When neutral antisite copper on the boron sublattice in CuB₂SnO₆ (space group P1̄, triclinic) (30-atom cell) is calculated with r2SCAN, the mean outward relaxation of the nearest neighbours around the defect is 0.265 angstrom and the maximum host-atom displacement Δr$_{max}$ is 0.654 angstrom. When a neutral Ge vacancy (site 3 of 8) in SnGe$_{4}$ (space group #8) (30-atom supercell) is calculated with r2SCAN (remark: doubtful: a label or description may not fit the structure that was computed), the mean outward relaxation of the nearest neighbours around the defect is -0.593 angstrom. When a neutral F vacancy in pyrite-type FeF$_{2}$ (24-atom supercell) is calculated with PBEsol, the mean outward relaxation of the nearest neighbours around the defect is -0.046 angstrom and the maximum host-atom displacement Δr$_{max}$ is 0.555 angstrom. When a neutral Ag vacancy in Mg2Y3Ag (space group P4/mmm) (24-atom cell) is calculated with r2SCAN, the mean outward relaxation of the nearest neighbours around the defect is -0.013 angstrom and the maximum host-atom displacement Δr$_{max}$ is 0.025 angstrom.